Simulation summary

We ran r2SCAN+rVV10 on Bi on O's site in free-standing monolayer BiOCl (remark: the same atoms are lower as another defect; not checked against measurements) and found that its formation energy when neutral (from solid Bi and O2 gas) is 7.81 eV.
When the gas-phase dissociative ionization e⁻ + AlMe(NHtBu) → Al(NHtBu) + CH3⁺ + 2 e⁻ is calculated with r2SCAN-D4//ωB97X-D3(BJ) (remark: not checked against measurements), the 0 K thermochemical limit for the reaction is 11.94 eV.